## tetragonal CsTi₂OTe₂ (P4/mmm)
r2SCAN+rVV10 results
density: 5.50 g/cm³
energy above competing phases: -43 meV/atom
cohesive energy: 4.80 eV/atom
states at Fermi level: 0.32 per eV per atom

## orthorhombic ScNb₂O₂N₃ (Cmcm)
r2SCAN meta-GGA results
density: 4.87 g/cm³
energy above competing phases: 31 meV/atom
cohesive energy: 6.70 eV/atom

## monoclinic CaB₃O₅F (P2₁)
r2SCAN meta-GGA results
density: 2.53 g/cm³
energy above competing phases: 97 meV/atom
cohesive energy: 6.44 eV/atom

## tetragonal ThCl₄ (I4₁/a)
r2SCAN+rVV10 results
density: 4.71 g/cm³
energy above competing phases: -365 meV/atom
cohesive energy: 4.93 eV/atom
experimental value: density 4.64 g/cm³ (tetragonal); ThCl4 (I41/amd): cohesive energy 4.75 eV per atom (heats of formation)